Simulation summary

CuTiSn [P63mc] | PET-OMAD-S (machine-learned potential) | lowest ω_opt(Γ) (< 0 if imaginary) 90.31 cm-1
SnGeO4 [I-4m2], +1% biaxial strain in the (001) plane | PBEsol | lowest ω_opt(Γ) (< 0 if imaginary) 127.6 cm-1 | directionally averaged lattice thermal conductivity κ_L at 300 K 9.323 W m-1 K-1 | κ_L (⊥ c, 300 K) 9.724 W m-1 K-1 | lattice contribution to the c-axis thermal conductivity at 300 K 8.519 W m-1 K-1 | orientation-averaged phonon thermal conductivity at 300 K for isotopically pure material 9.422 W m-1 K-1
HfNb2N [P4/nmm] | PET-MAD-S 1.6 (machine-learned potential) | lowest ω_opt(Γ) (< 0 if imaginary) 65.60 cm-1
Cu2Ag2Zn [I4/mmm] | PBEsol | lowest ω_opt(Γ) (< 0 if imaginary) 90.88 cm-1
Ge3C [P-3m1] | HSE12s | lowest ω_opt(Γ) (< 0 if imaginary) 46.35 cm-1
Ba2Sn3O8 [C2/m] | SevenNet-l3i5 (machine-learned potential) | lowest ω_opt(Γ) (< 0 if imaginary) 91.70 cm-1
CuZnHgBO4 [I-4] | PBEsol | lowest ω_opt(Γ) (< 0 if imaginary) -52.68 cm-1
TiRhCuGa [F-43m], +1.2% biaxial strain in the (111) plane | PBEsol | lowest ω_opt(Γ) (< 0 if imaginary) 104.8 cm-1
CuSi2P3 [Imm2] | SOGGA | lowest ω_opt(Γ) (< 0 if imaginary) 78.02 cm-1
Ti2CuIn [P4/mmm] | HSE12s | lowest ω_opt(Γ) (< 0 if imaginary) 123.4 cm-1
C2H2O4 [P21/c], at 1 GPa | r2SCAN+D3(BJ) | lowest ω_opt(Γ) (< 0 if imaginary) 88.78 cm-1
WRu3C4 [R3m] | PBEsol | lowest ω_opt(Γ) (< 0 if imaginary) 142.2 cm-1